According to PBE0-D3(BJ)//ωB97X-D3(BJ), the product adduct in the gas-phase ligand-exchange reaction of RhCl(CO)₂ with In(CH₃)₃ to give Rh(CH₃)(CO)₂ and In(CH₃)₂Cl (multiplicity = 1) (remark: not checked against measurements) has an enthalpy at 298 K relative to the separated reactants of -168.1 kJ/mol.
At the HSE06 on r2SCAN geometries level, an O atom (bonded to 3 In; 3.86 Å from the defect) at an O vacancy with one H 4.1 Å away (charge -1; as H on metal; the missing O was bonded to 1 In and 2 Ga; the metals nearest to the vacant site are In at 1.6 Å, In at 1.6 Å, In at 2.9 Å, In at 3.2 Å and Ga at 3.5 Å) in amorphous ternary oxide containing indium and gallium in a mole ratio of 2 to 1 (remark: such values missed their lab check; a learned potential made the glass; metals trap two of the electrons, and in HSE06 such forms are almost never as stable as charge +1) shows a quadrupole coupling C_Q of ¹⁷O of 6.33 MHz.
At the HSE06 ΔSCF on r2SCAN geometries level, Zn on Cu's site next to a vacancy of O in Cu2O in Pn-3m (charge -1, atom: Zn with 1 O at 2.01 Å and 2 Cu at 2.44 to 2.58 Å, part of the defect) (remark: such values missed their lab check, which had only other elements) shows a core-level Zn 2p binding-energy shift (relative to Zn on Cu's site at charge +1) of -2.56 eV.
According to r2SCAN meta-GGA, an O atom (bonded to 3 Ga; to 3 Ga and 1 Zn without the defect; 2.38 Å from the defect) at an O vacancy holding one H (charge +1; as H on metal; the missing O was bonded to 3 In and 1 Ga; nearest metals In at 2.3 Å, In at 2.4 Å, Ga at 2.4 Å, In at 2.5 Å and Ga at 2.8 Å) in amorphous 2:3:1 indium-gallium-zinc oxide (remark: such values missed their lab check; a learned potential made the glass) has a quadrupole coupling C_Q of ¹⁷O of 5.79 MHz and a field-gradient asymmetry η of 0.78.
At the HSE06 hybrid DFT level, an interstitial H atom complexed with Al replacing Hf in polar orthorhombic hafnium oxide in Pca2₁, no. 29 (charge +1, spin 1/2, about C1 symmetry, nucleus: Al with 5 O at 1.85 to 1.97 Å and 1 H at 2.12 Å, part of the defect, 2.47 Å from the atom with the most spin) (remark: a lower, rearranged state exists; the electron may be partly the host's own; the isotropic part lacks core polarization) shows a principal ²⁷Al hyperfine value (smallest in size) of -6.76 MHz, a principal ²⁷Al hyperfine value (middle in size) of -9.14 MHz and a principal ²⁷Al hyperfine value (largest in size) of -9.19 MHz.
According to r2SCAN meta-GGA, an O atom (bonded to 3 Ga; 2.90 Å from the defect) at an O vacancy (charge 0; the missing O was bonded to 4 Ga; nearest metals Ga at 1.5 Å, Ga at 2.0 Å, Ga at 2.3 Å, Ga at 2.4 Å and Ga at 3.3 Å) in amorphous ternary oxide containing indium and gallium in a mole ratio of 1 to 5 (remark: such values missed their lab check; a learned potential made the glass) has a quadrupole coupling C_Q of ¹⁷O of 5.27 MHz and a field-gradient asymmetry η of 0.46.
According to DD-r2SCAN, Pb replacing Zn in wurtzite zinc oxide in P6₃mc, no. 186 (minimum-energy configuration at every charge state) (remark: not checked against measurements) has a lowest principal value of the elastic dipole (positive if it expands the crystal) (charge +1, Fermi level at the valence band top) of 12.6 eV, a middle principal value of the elastic dipole (positive if it expands the crystal) (charge +1, Fermi level at the valence band top) of 13.8 eV and a highest principal value of the elastic dipole (positive if it expands the crystal) (charge +1, Fermi level at the valence band top) of 13.8 eV.
At the r2SCAN+rVV10 level, CF₂ on bare WC(0001) (W termination) (associative (non-dissociative) adsorption at 1.14 nm⁻²) (remark: at best metastable, as a reacted form is lower in r2SCAN+rVV10) shows a shortest bond from adsorbate F to surface W of 2.34 Å, a shortest bond from adsorbate C to surface W of 2.10 Å and a largest change in C-F bond length on adsorption of 0.130 Å.
At the r2SCAN + T-matrix level, Ca replacing Mg in B1 magnesium oxide (charge state q = 0) (remark: not checked against measurements) shows a lowest resonant phonon-scattering frequency (sharp or broad, from the scattering phase shifts) of 11 THz.
According to r2SCAN+rVV10, the reaction O-H* + SiMe(OMe)3 → O-SiMe(OMe)2* + MeOH (first ligand exchange) on hydroxylated α-Al₂O₃ (0001) with a bridging OH density of 15.3 nm⁻² (periodic cell with a 1.37 nm² cross section) (remark: not checked against measurements) has an adsorption energy before reaction (negative if bound) of -0.87 eV, a reaction energy (from the separated reactants to the separated products) of -0.37 eV, a reaction energy (from the separated reactants to the separated products, at the best site found) of -0.54 eV, a reaction energy (from the separated reactants to the adsorbed products, before desorption) of -1.05 eV and a desorption energy of the gaseous product of 0.68 eV.
At the r2SCAN+rVV10 level, an S vacancy with added N near the interface of amorphous HfO2 on monolayer MoS2 (1.5 Å into the monolayer MoS2 from interface 1) (remark: one site in one model; the same calculation in HSE06 missed its lab check) shows a transition level above valence band of monolayer MoS2 (+1/0) of 0.21 eV and a transition level above valence band of monolayer MoS2 (0/-1) of 0.68 eV.
According to B2GP-PLYP-D3(BJ)//ωB97X-D3(BJ), the gas-phase dissociative ionization e⁻ + CrCp(OH) → CrCp⁺ + OH + 2 e⁻ (remark: not checked against measurements) has a thermochemical threshold energy at 0 K of 10.73 eV.
At the PBEsol on HSE06 geometries level, Li replacing Ga complexed with B replacing Ga in alpha-gallium nitride (charge -1, spin 1/2, about C1 symmetry, nucleus: Ga with 4 N at 1.94 to 2.00 Å, 3.27 Å from the atom with the most spin) (remark: the isotropic part lacks core polarization) shows an isotropic ⁶⁹Ga hyperfine coupling a of -12.4 MHz and an axial ⁶⁹Ga hyperfine coupling b (A∥ = a + 2b) of 0.51 MHz.
According to PBE0-D3(BJ)/SMD//B3LYP-D4, Hf–O bond cleavage by F⁻ in the hafnium silicate cluster model Hf(OSiH₃)₂(OH)-OSiH₃ in aqueous solution (3 additional explicit water molecules, 1 M etchant, pathway in which the metal first binds the incoming group) (remark: this method missed its lab check; includes the metal's uptake of water; the metal may hold too few waters; forms with a further bridge, which can be much lower, were left out) has a Gibbs energy of the reactant complex relative to the separated reactants (25 °C) of -26.6 kJ/mol, a Gibbs energy of the first transition state relative to the separated reactants (Hf-F forms, 25 °C) of 16.7 kJ/mol, a Gibbs energy of the first intermediate relative to the separated reactants (with the bond whole and a new group other than water on the metal, 25 °C) of -58.2 kJ/mol, a Gibbs energy of the second transition state relative to the separated reactants (2 H transfers, 25 °C) of -22.4 kJ/mol, a Gibbs energy of the second intermediate relative to the separated reactants (with the bond whole and a new group other than water on the metal, 25 °C) of -26.5 kJ/mol and a Gibbs energy of the third transition state relative to the separated reactants (Hf-O breaks, 25 °C) of 0.1 kJ/mol.
According to PBEsol + non-self-consistent spin-orbit coupling on rescaled r2SCAN geometries, an unsupported (0001) film with a thickness of 0.65 nm, made of osmium in P6₃/mmc, no. 194 (3 atomic planes, ordered array of 7.7 O adatoms per nm² on the upper surface) has a density of states at the Fermi level (per atom of the conductor) of 0.820 states/(eV atom).
According to rev-vdW-DF2, HCOOH adsorbed on Ir(211) precovered with 1.6 hfac per nm² (1.82 nm² cell, hfac: hexafluoroacetylacetonate) (remark: this method missed its lab check on clean surfaces; the clean surface's cell may differ in width) has a change in adsorption energy from the clean surface (positive if weaker) of -0.34 eV.
According to optB88-vdW//rev-vdW-DF2, CH₃OH* dissociating to CH₃* + OH* on Rh(111) carrying 1.9 preadsorbed (Cp) per square nanometre (simulation cell of 1.57 nm² in the surface plane) (remark: the same calculation in rev-vdW-DF2 missed its lab check on clean surfaces' barriers; a lower path, on which other bonds change too, may exist; it binds differently on the clean surface; the clean surface's cell may differ in width) has an energy of the transition state less that on the clean surface, both relative to the gas of 0.24 eV.
According to binary-encounter-Bethe (BEB) theory on G0W0 levels//ωB97X-D3(BJ), gaseous RhH2Cl (name: chlorodihydridorhodium) (remark: not checked against measurements; a species has a lower, rearranged form) has a peak total electron-impact ionization cross section of 10.9 Å² and an electron energy at the peak of the ionization cross section of 72 eV.
At the r2SCAN meta-GGA level, a Ga atom (neighbours O at 1.83, 1.85 and 1.92 Å; H at 1.58 Å; nearest metal Ga at 2.94 Å; 1.58 Å from the defect) at an O vacancy holding one H (charge -1; as H on metal; the missing O was bonded to 1 Ga and 3 Zn; nearest metals Ga at 1.8 Å, Zn at 2.0 Å, Zn at 2.0 Å, Zn at 2.6 Å and In at 3.3 Å) in amorphous 1:3:6 indium-gallium-zinc oxide (remark: not checked against measurements; a learned potential made the glass; it may ionize in a larger cell; metals trap two of the electrons, and in HSE06 such forms are almost never as stable as charge +1; without the cell's charged background, about 0.2 eV higher per unit of positive charge; with the core hole its sign may differ) shows an initial-state Ga 1s binding-energy shift (relative to its element's mean in the defect-free film) of 0.24 eV and an initial-state Ga 1s binding-energy shift (relative to the same atom without the defect) of 0.45 eV.
At the LDA on r2SCAN+rVV10 geometries level, a shorted capacitor of polar (Pca21) Hf0.5Zr0.5O2 (001) between Co-ended CoSi2(001) electrodes (8 cation planes thick, ordered alloy, fluorite-type CoSi2 strained to fit the film, abrupt single-domain model, polarization counted from cubic fluorite) (remark: the same calculation in HSE06 missed its lab check; the electrode is strained by up to 5.1%) shows an electron barrier (interface that the polarization points away from) of 1.20 eV, an electron barrier (interface that the polarization points toward) of 2.65 eV and a hole barrier (interface that the polarization points toward) of 1.36 eV.
According to r2SCAN+rVV10, the etch step H(g) → H (on the site's neighbour Si), with the surface's Ge-Si parted (the first reaction of H• near the Si-Si back bond of (*GeH)(*Si)2SiH) on Si0.5Ge0.5(100)-(2×1), with one H on each dimer atom (near the site: one Si that starts bonded to Si at 2.35, Ge at 2.38, Ge at 2.40 and Ge at 2.41 Å, 1.22 nm² cell) (remark: not checked against measurements; one random arrangement of the alloy) has a reaction energy (from the separated reactants to the product) of -1.19 eV.
According to DFT (PBEsol), zirconium carbide in Fm3̄m, no. 225 (sheared along [112̄] on (111), cell otherwise free to relax) (remark: not checked against measurements; in r2SCAN an instability sets in before the peak) has an engineering shear strain at the peak stress of 42 %.
According to r2SCAN meta-GGA, anatase TiO₂ (I41/amd) containing 4.6×10²⁰ cm⁻³ substitutional Sn on Ti sites (1.56% site fraction) (periodic neutral impurities, r2SCAN lattice of the undoped host, spin-orbit coupling neglected) (remark: not checked against measurements) has a calculated band gap of the undoped host of 2.548 eV and a calculated gap between the doped cell's filled and empty bands (at the sampled k-points) of 2.575 eV.
At the HISS level, O_i near the a-SiO₂/a-InGaZnO₄ interface (within amorphous InGaZnO₄ at 5.7 Å from interface 1, bonding changes from 1 In + 1 O + 1 Zn at charge +2 to 2 Ga + 1 In + 1 Zn at charge -2) (remark: one site in one model; a metastable level in HSE06; the glass itself may hold the carrier; the defect moves or rebonds away from this site; the same calculation in HSE06 missed its lab check) shows a transition level above valence band of amorphous InGaZnO4 (0/-1) of 3.07 eV.
According to DD-PBE0 on HSE06 geometries, Pd replacing Ti in rutile titanium dioxide (charge -1, spin 1/2, about D2h symmetry, nucleus: O with 2 Ti at 1.88 to 1.97 Å and 1 Pd at 2.02 Å, 2.02 Å from the atom with the most spin, mean of 4 alike) has an isotropic ¹⁷O hyperfine coupling a of -15.1 MHz, an axial ¹⁷O hyperfine coupling b (A∥ = a + 2b) of -2.09 MHz, a quadrupole coupling eQVzz/h of ¹⁷O of -5.72 MHz and a net spin on the atom (in its Voronoi cell) of 0.011 electrons.
According to HSE06 hybrid DFT, Sn on Si's site next to interstitial Cu in alpha-quartz SiO2 in P3221 (charge +2, spin 1/2, about C1 symmetry, nucleus: Si with 4 O at 1.57 to 1.68 Å, 2.75 Å from the atom with the most spin) has a net spin on the atom (in its Voronoi cell) of 0.000 electrons and a net d spin on the atom (in its PAW sphere) of -0.001 electrons.
At the rev-vdW-DF2 level, Pd in place of one Si atom 4.5 Å below the Mo/Si-terminated tetragonal MoSi2(110) surface shows a height of Pd above the clean surface's top atoms of -4.53 Å, a displacement of Pd from the lattice site of 0.09 Å, a distance from Pd to the nearest Si of 2.51 Å, a distance from Pd to the nearest Mo of 2.71 Å, a Bader charge of Pd of -0.71 e and a largest displacement of a host atom of 0.16 Å.
According to r2SCAN+rVV10//rev-vdW-DF2, the reaction Ti(CH3)2Cp2* → Ti(CH3)2(Cp)* + (Cp)* on Si-terminated C54-TiSi2(111) precovered with 8.8 Cl per nm² (1.82 nm² cell) (remark: the same calculation in rev-vdW-DF2 missed its lab check on clean surfaces' barriers; the barrier may be far too high, as the path may not begin at the reactant's lowest pose; the surface itself rearranges; counts from the reactant's rearranged layer; the top may be too high, as its layer is in a higher form than the reactant's; may include a further rebuilding of the surface; a lower path may have been missed; only an estimate, as no saddle converged) has an energy of the transition state relative to the gas-phase reactant of 1.41 eV.
According to HSE06 hybrid DFT, Sc on Si's site next to interstitial H in 4H-SiC in P63mc (on the quasi-cubic site of Si, net spin 1 μB at charge -1 and 0 μB at charge -2, in a metastable form at charge -1) (remark: one charge is never the lowest (negative U)) has a mass-weighted displacement ΔQ between the charge states (-1/-2) of 1.31 amu^½ Å and a largest displacement of an atom between the charge states (-1/-2) of 0.22 Å.
According to r2SCAN meta-GGA, niobium trialuminide(1 1 0) in I4/mmm, no. 139 (Al3Ti-type (D0_22), relaxed 1×1 slab of 16.3 Å, cut across a 1.35 Å interlayer spacing, Al outermost on one side, Nb and Al on the other, Nb+Al side, Nb site 0.17 Å under the topmost atom) (remark: r2SCAN probably overstates the clean faces' magnetism) has an outward displacement from the bulk site of -0.12 Å, a lateral displacement from the bulk site of 0.00 Å, a Bader charge of -0.86 e and a shortest Nb-Al distance of 2.605 Å.
At the HSE06 on r2SCAN+rVV10 geometries level, zinc blende GaN with Be on 8.33% of the cation sites and Ti on 8.33% of the cation sites (stress-free, one quasi-random Ga40Be4Ti4N48 cell) (remark: this method missed its lab check) shows a calculated band gap (counting any defect levels) of 3.4 eV.
According to r2SCAN molecular dynamics, the recoil ejection of F from the surface of initially bare cubic TaN(100), then modified (added F: 2.6 per nm²) (T = 0 K, cell area A = 0.77 nm², E_recoil = 6.326 eV, outward and ⊥ surface, outermost F bound to 1 surface Ta, single trajectory) (remark: the fragment may still share charge with the slab where its flight was stopped) has a rise of the F (at 6.99 fs) of 0.54 Å, a rise of the F (at 15.15 fs) of 1.07 Å, a rise of the F (at 23.18 fs) of 1.51 Å, a rise of the F (at 34.36 fs) of 2.04 Å and a rise of the F (at 46.91 fs) of 2.58 Å.